According to HSE06, Be at a substitutional site (Be_Si) in diamond cubic elemental silicon (charge -1, spin 1/2, about C3v symmetry, nucleus: Si with 4 Si at 2.36 Å, 7.6 Å from the atom with the most spin, mean of 3 alike) (remark: probably depends on the cell's size) has an atomic spin population (Voronoi partitioning) of 0.010 electrons and a p-orbital spin population in the atom's PAW sphere of 0.004 electrons.

According to r2SCAN on HSE06 geometries, the F-N pair (F_C–N_C) in 4H-carborundum (4H polytype, charge +1, spin 1/2, on the hexagonal site of C and the quasi-cubic site of C, about C1 symmetry, nucleus: Si with 3 C at 1.87 to 1.99 Å, 3.11 Å from the atom with the most spin) (remark: this charge is never the stable one) has an atomic spin population (Voronoi partitioning) of 0.057 electrons.